Ga7S10 in R32 by r2SCAN => electron effective mass 1.10 m_e
C13H14O3S in P-1, #2 by r2SCAN+rVV10 => principal EFG component V_zz at the S site -26.9 ×10²¹ V/m², asymmetry parameter of the electric field gradient at S 0.63, magnitude of C_Q(S) 45.2 MHz, position of the highest-frequency peak in the sulfur NQR spectrum 24.1 MHz
MnSnSe4 in C2/m, #12 by r2SCAN+rVV10 => density of states at the Fermi energy including spin-orbit interaction 0.14 per eV per atom
BiFeF6 in R-3, #148 by r2SCAN+U => K_0 15 GPa
Cs3Rb2OsO6 in C2/m, #12 by r2SCAN => hole eff. mass (9° from [101]) 4.7 m_e, hole eff. mass (9° from [10−1]) 11 m_e, m_h* along b 12 m_e
CaYIr4 in F-43m, #216 by r2SCAN => electronic density of states at the Fermi level N(E_F) 0.89 per eV per atom
BaNiSn in P21/c, #14 by r2SCAN => interband part of Im ε(ω) at a photon energy of 3 eV 8.6, interband part of Im ε(ω) at a photon energy of 5 eV 5.9
lithium nitride in P6/mmm, #191 by r2SCAN => N 2p electron count per atom (filled states) 4.9, nitrogen 2p band centre (filled states only, valence band top at zero) -1.11 eV
Ag5AsSe4Cl2 in Amm2, #38 by r2SCAN+rVV10 => formation energy per atom -0.3 eV per atom
palladium metaarsenate in P-31m, #162 by r2SCAN => electron effective mass 3.10 m_e
EuIrSi3 in I4mm by r2SCAN => maximum local spin magnetic moment μ_spin within a sphere 6.66 μB
C14H24Br3CoN4 in P-1, #2 by r2SCAN+rVV10 => elastic stiffness constant C45 -0.1 GPa, elastic stiffness constant C46 0.8 GPa, elastic stiffness constant C56 1.2 GPa
Sr(SH)Br in P63mc by r2SCAN+rVV10 => nearest-neighbour bond length d(H–S) 1.34 Å, nearest-neighbour bond length d(Sr–S) 2.94 Å, nearest-neighbour bond length d(H–Br) 3.04 Å
CaLa5Ga6 in Cmmm, #65 by r2SCAN => bare Drude plasma energy 3.39 eV, minimum principal-axis bare plasma energy ħω_p,min 3.18 eV, energy of the lowest-lying plasmon 11.27 eV, LSPR quality factor −ε′/ε″ (λ = 633 nm) 0.21, absorptance averaged over the solar spectrum in the opaque limit 38 %, visible transmittance T_vis at a film thickness of 10 nm 17 %
LiTlMn2Br6 in C2/c by r2SCAN+U+rVV10 => T_CW -53 K
Zr2CuIn3 in Cm by r2SCAN => interband part of Im ε(ω) at a photon energy of 0.5 eV 52, interband part of Im ε(ω) at a photon energy of 0.75 eV 36, interband part of Im ε(ω) at a photon energy of 1 eV 30, interband part of Im ε(ω) at a photon energy of 1.25 eV 26, interband part of Im ε(ω) at a photon energy of 1.5 eV 21, interband part of Im ε(ω) at a photon energy of 2 eV 17